{"formula": "Pt₂TaSi₃", "case": "thin film exposing the (010) face, about 9 Å thick (on the ordered crystal's own axes), with Ti for the outermost Ta", "xc": "DFT (PBEsol)", "density of states N(E) averaged over approximately EF ± 0.2 eV [states/eV per atom]": 0.534}
{"formula": "K3BiO4", "sg": "P-1", "case": "(110) surface, 7.6 Å film", "xc": "DFT (PBEsol)", "surface formation energy [J m-2]": 0.41}
{"formula": "BiSc₂SbTe₆", "sg": "P1", "case": "titanium-on-scandium substitution (site 2 of 2), 1 in 6", "xc": "HSE06+D3(BJ)", "remark": "doubtful: it includes the strain energy of another functional's geometry", "substitution energy [eV]": 1.66}
{"formula": "Ag₃Pd₂Mg₄", "sg": "P3̄m1", "xc": "MACE-MPA-0 (machine-learned potential)", "G_VRH [GPa]": 21.63, "E_Hill [GPa]": 58.81, "elastic tensor component C11 [GPa]": 117.7, "elastic tensor component C12 [GPa]": 53.85, "elastic tensor component C13 [GPa]": 37.20, "elastic tensor component C33 [GPa]": 135.5}
{"formula": "Pd₇ScAs₂", "sg": "I4/mmm", "case": "(100) facet, 8.0 Å film", "xc": "HSE06 hybrid DFT", "work function [eV]": 4.47}
{"formula": "L1₂-ordered AgPt₃", "xc": "r2SCAN meta-GGA", "density of states N(E) averaged over approximately EF ± 0.4 eV [states/eV per atom]": 0.809}
{"formula": "Mn₃BaAs₃", "sg": "P6₃/m", "case": "(0001) facet, 6.1 Å film", "xc": "r2SCAN meta-GGA", "remark": "doubtful", "EA [eV]": 4.10}
{"formula": "Pd₂Ta", "sg": "Immm", "case": "(100) facet, 5.7 Å film", "xc": "rev-vdW-DF2", "density of states N(E) averaged over approximately EF ± 0.2 eV [states/eV per atom]": 1.163}
{"formula": "MoNbSe₄", "sg": "C2/m", "case": "2D sheet, 1 layer", "xc": "rVV10", "density of states N(E) averaged over approximately EF ± 0.2 eV [states/eV per atom]": 0.684}
{"formula": "AuCoIr₁₀", "sg": "C2/m", "xc": "PET-OMat-S (machine-learned potential)", "G_VRH [GPa]": 156.8, "E_Hill [GPa]": 398.2, "largest normal-mode wavenumber at the simulation cell's Brillouin-zone center [1/cm]": 203.8, "enthalpy of mixing ΔH_mix from the Cmmm end members Ir₅Au and Ir₅Co [meV per atom]": 17.60, "Poisson's ratio νH in the Hill approximation": 0.270, "polycrystalline longitudinal sound velocity [km s⁻¹]": 4.892}
{"formula": "Os₂USi₂", "sg": "Fmmm", "case": "antimony-on-silicon substitution, 1 in 16", "xc": "rVV10", "remark": "doubtful: it includes the strain energy of another functional's geometry", "substitution energy [eV]": 2.25}
{"formula": "PdIrGe₂", "sg": "Pmn2₁", "case": "(100) facet, 5.4 Å film", "xc": "r2SCAN+SOC", "surface formation energy [J m-2]": 1.56}
{"formula": "Zn₂CdSTe₂", "sg": "C222", "case": "neutral interstitial copper, 24-atom cell, from the pure elements", "xc": "r2SCAN+D4", "energy of formation [eV]": 1.28}
{"formula": "InPdSr", "sg": "Pnma", "case": "(001) facet, 4.2 Å film", "xc": "r2SCAN meta-GGA", "computed VBM–CBM gap [eV]": 0.00}
{"formula": "Y2RhAl4Ge2", "sg": "I4/mmm", "case": "(100) surface, 6.2 Å film", "xc": "HSE06 hybrid DFT", "remark": "doubtful: it includes the strain energy of another functional's geometry", "surface formation energy [J m-2]": 1.41}
{"formula": "Fe₂CaSiP", "sg": "I4mm", "case": "neutral silicon vacancy, 25-atom cell, from the pure elements", "xc": "SevenNet-0 (machine-learned potential)", "energy of formation [eV]": 2.55}
{"formula": "rock salt InAs", "case": "neutral arsenic vacancy, 32-atom cell", "xc": "r2SCAN meta-GGA", "mean outward relaxation of the nearest neighbours around the defect [Å]": 0.122, "largest displacement of a host atom [Å]": 0.122}
{"formula": "Pd₂LaBaAs₂", "sg": "P3̄m1", "case": "neutral lanthanum vacancy, 24-atom cell, from the pure elements", "xc": "r2SCAN meta-GGA", "energy of formation [eV]": 5.85}
{"formula": "TlCs₂Cl₅", "sg": "I4mm", "xc": "PET-OMAD-S+D3(BJ) (machine-learned potential)", "compression modulus [GPa]": 14}
{"formula": "ZnCa", "sg": "Cmcm", "case": "neutral interstitial helium, 24-atom cell", "xc": "DFT (PBEsol)", "density of states N(E) averaged over approximately EF ± 0.4 eV [states/eV per atom]": 0.750}
{"formula": "Ni₈Pt₃Fe", "sg": "P2/m", "case": "neutral nickel vacancy (site 1 of 5), 24-atom cell, from the pure elements", "xc": "PET-OMat-S (machine-learned potential)", "energy of formation [eV]": 1.44}
{"formula": "ScPd2Ni", "sg": "P4/mmm", "xc": "MGGAC", "density of states N(E) averaged over approximately EF ± 0.4 eV [states/eV per atom]": 0.618, "DOS spin polarization near EF [%]": -48.91, "largest single-site spin moment (m_max) [Bohr magnetons]": 0.423}
{"formula": "InZn₂Sb₂", "sg": "P3̄m1", "case": "(112̄0) facet, 8.6 Å film", "xc": "r2SCAN+SOC", "work function [eV]": 4.75}
{"formula": "Ta5Sb4", "sg": "I4/m", "case": "(001) surface, 3.5 Å film", "xc": "r2SCAN meta-GGA", "density of states N(E) averaged over approximately EF ± 0.2 eV [states/eV per atom]": 0.897}